Computed values

| Compound | Case | Theory | Remark | Result |
|---|---|---|---|---|
| C-site B complexed with H in the vicinity of the interface between SiO₂ and basal-plane 4H-SiC | 1.3 Å into the 4H-SiC from interface 1, the Si face, (0001), of 4H-SiC against SiO2 | HSE06 hybrid DFT | one site in one model; its depth differs with its charge | total spin moment in charge state +2 0.00 Bohr magnetons |
| a Ga vacancy near the interface of HfO2 on GaAs(110) | 5.0 Å into the GaAs from interface 2, the lower (110) face of GaAs against HfO2, at a site bonded to 4 As | HSE06 hybrid DFT | one site in one model; the defect moves or rebonds away from this site | total spin moment in charge state +1 0.00 Bohr magnetons; d(As–As), shortest across the vacancy in the +1 charge state 2.48 angstrom |
| O vacancy with added H and F near the interface of monoclinic HfO2(001) on amorphous SiO2 | 0.2 Å into the monoclinic HfO2 from interface 1 | HSE06 hybrid DFT | one site in one model | total spin moment in charge state +1 1 Bohr magnetons; maximum Hirshfeld spin moment on a single atom (Si), charge state +1 0.61 Bohr magnetons |
| one C atom on a suspended h-BN monolayer with an SW defect | the relaxed defect's two sides differ, and one is called the upper, at the transition state for passing through | RPBE-D3(0) on r2SCAN+rVV10 geometries | bonds of the sheet break open; the atom heals the defect | total m_spin 2 Bohr magnetons; magnitude of the strongest oppositely oriented atomic moment, PAW-sphere integration 0.18 Bohr magnetons; largest local magnetic moment (magnitude, within the PAW sphere) 0.68 Bohr magnetons |